crystal & symmetry & system & method & remark & result & measured \\
\hline
Ba$_{2}$Ir$_{2}$AgRhB$_{4}$ & C222, orthorhombic & - & SCAN+rVV10 & - & near-Fermi-level density of states (DOS, window half-width ≈ 0.2 eV) 0.383 states/eV per atom & - \\
CoIrPt$_{8}$ & P4/m, tetragonal & - & r2SCAN meta-GGA & - & V/N 14.8 Å³/atom & - \\
NaLaBi$_{2}$O$_{6}$ & R3, rhombohedral & - & SevenNet-0 (machine-learned potential) & - & V/N 16.0 Å³/atom & - \\
I8Br3Cl & P1 & - & optB86b-vdW & - & effective mass of electrons 0.78 m_e & - \\
InGa$_{2}$P$_{2}$As & I$\bar{4}$m2, tetragonal & - & vdW-DF3-opt2 & - & hole effective mass m$_{h}$* harmonically averaged over directions 0.108 m_e & - \\
ZrCuSiAs-type LaZnAsO & - & - & DFT (PBEsol) & without LO-TO splitting & highest-frequency Γ mode without LO–TO splitting 426 cm-1 & - \\
Ti$_{2}$RuAl$_{3}$ & P3m1, trigonal & - & HSE06 hybrid DFT & - & near-Fermi-level density of states (DOS, window half-width ≈ 0.2 eV) 0.513 states/eV per atom & - \\
In$_{6}$Sb$_{2}$SeS$_{3}$ & Amm2, orthorhombic & - & PET-OMAD-S (machine-learned potential) & - & formation enthalpy -0.33 eV atom⁻¹ & - \\
BeSiBi$_{2}$ & I$\bar{4}$2d, tetragonal & - & r2SCAN meta-GGA & - & hole effective mass m$_{h}$* harmonically averaged over directions 0.065 m_e; highest zone-center phonon frequency of the computed cell 460.9 cm-1 & - \\
Cu$_{3}$Ni & Fm$\bar{3}$m, cubic & at the lattice parameters of Cu$_{3}$Al & MS2 & - & computed band gap 0.00 eV & unstrained Cu0.75Ni0.25 (alloy, Fm-3m): band gap 0 eV (metallic, no gap) \\
SrCaHf$_{2}$N$_{4}$ & P4mm, tetragonal & +1.6% biaxial strain parallel to (001) & r2SCAN meta-GGA & - & lowest zone-center optical phonon frequency (negative if imaginary) -80.36 cm-1; average high-frequency dielectric constant 6.030; directionally averaged long-wavelength refractive index 2.455 & - \\
V$_{3}$CrB$_{2}$ & Fmm2, orthorhombic & - & HSE06 hybrid DFT & - & near-Fermi-level density of states (DOS, window half-width ≈ 0.4 eV) 0.453 states/eV per atom; highest zone-center phonon frequency of the computed cell 679.2 cm-1 & - \\
ScTiN & P-6m2 & - & r2SCAN meta-GGA & - & ρ × λ parallel to the c axis 29.98 10⁻¹⁶ Ω m² & - \\
BaPdN & P4$_{2}$/mmc, tetragonal & - & MACE-MPA-0 (machine-learned potential) & - & formation enthalpy -0.42 eV atom⁻¹ & - \\
LaYPdZn & F$\bar{4}$3m, cubic & - & PET-MAD-S 1.6 (machine-learned potential) & without LO-TO splitting & highest-frequency Γ mode without LO–TO splitting 130 cm-1 & - \\
Cs$_{2}$KMoCl$_{6}$ & Fm$\bar{3}$m, cubic & - & OFR2 & - & net magnetization 0.30 μB/atom & - \\